DFT results

[DD-RSH-CAM] wurtzite zinc(II) oxide (#186), Ir_Zn center: zero phonon line (hole capture at charge +1) = 2.34 eV, relaxation energy (hole capture at charge +1) = 1.15 eV, mean phonon energy (hole capture at charge +1) = 62 meV, lower bound on the Huang Rhys factor (hole capture at charge +1) = 18.6, classical barrier to nonradiative capture (hole capture at charge +1) = 0.31 eV, emission peak if radiative (hole capture at charge +1) = 1.19 eV
[hybrid DFT (HSE06)] ordered Sc0.125Al0.875N (#8), Sr_Al center, an ordered alloy, on the 2a site with 4 N neighbours at a mean 1.91 Å (remark: not checked against measurements): zero phonon line (electron capture at charge 0) = 4.06 eV, relaxation energy (electron capture at charge 0) = 0.73 eV, mean phonon energy (electron capture at charge 0) = 73 meV, lower bound on the Huang Rhys factor (electron capture at charge 0) = 10.1, classical barrier to nonradiative capture (electron capture at charge 0) = 3.76 eV, emission peak if radiative (electron capture at charge 0) = 3.32 eV
[r²SCAN+rVV10 with HSE06 band edges] alpha-germanium monoselenide (#62), Cd_Ge center (remark: a charge may not be stable): zero phonon line (hole capture at charge -1) = 1.04 eV
[r²SCAN with HSE06 band edges] Y3Al5O12 garnet, vanadium-for-Y substitution (remark: this method missed its lab check on levels): zero phonon line (electron capture at charge +1) = 4.06 eV, relaxation energy (electron capture at charge +1) = 0.98 eV, mean phonon energy (electron capture at charge +1) = 75 meV, lower bound on the Huang Rhys factor (electron capture at charge +1) = 13.1, classical barrier to nonradiative capture (electron capture at charge +1) = 2.44 eV, emission width at 300 K (electron capture at charge +1) = 0.67 eV